* a shorted capacitor of tetragonal (P4mm) KNbO3 (001) between VO2-ended SrVO3(001) electrodes, 17 cation planes thick, ending in KO, cubic perovskite SrVO3 strained to fit the film, abrupt single-domain model: LDA on r²SCAN+rVV10 geometries (remark: the same calculation in r2SCAN+rVV10 missed its lab check; sensitive to the k-mesh; sensitive to spin; carriers spilled into the film in r2SCAN+rVV10, so barriers and fields reflect a pinned band edge, not the interface; includes any change in the interface's bonding) change in the electron barrier on polarization switching (pointing away from the electrode minus toward it) 0.17 eV
* a shorted capacitor of tetragonal (P4mm) PbTiO3 (001) between RuO2-ended SrRuO3(001) electrodes, 13 cation planes thick, ending in PbO, cubic perovskite SrRuO3 strained to fit the film, abrupt single-domain model: PBEsol with a finer k-mesh on r²SCAN+rVV10 geometries (remark: the same calculation in r2SCAN+rVV10 missed its lab check; a band edge is near the Fermi level in r2SCAN+rVV10, so carriers may spill into the film; includes any change in the interface's bonding) change in the electron barrier on polarization switching (pointing away from the electrode minus toward it) 0.93 eV
* ferroelectric Pca2_1 Hf0.5Zr0.5O2(111) film sandwiched between Ru(0001) electrodes under short-circuit conditions, 6 cation planes thick, ordered alloy, hcp Ru strained to fit the film, abrupt single-domain model, polarization counted from cubic fluorite, with W in place of all the outermost cations and 1 O added for each outermost cation at its top interface, at the bottom electrode: PBEsol on r²SCAN+rVV10 geometries (remark: the same calculation in r2SCAN+rVV10 missed its lab check; includes any change in the interface's bonding) change in the electron barrier on polarization switching (pointing away from the electrode minus toward it) -0.20 eV
* a shorted capacitor of polar (Pca21) HfO2 (111) between Si-ended CoSi2(111) electrodes, 6 cation planes thick, fluorite-type CoSi2 strained to fit the film, abrupt single-domain model, polarization counted from cubic fluorite: LDA on r²SCAN+rVV10 geometries (remark: the same calculation in r2SCAN+rVV10 missed its lab check; the electrode is strained by up to 5.3%; includes any change in the interface's bonding) change in the electron barrier on polarization switching (pointing away from the electrode minus toward it) -0.27 eV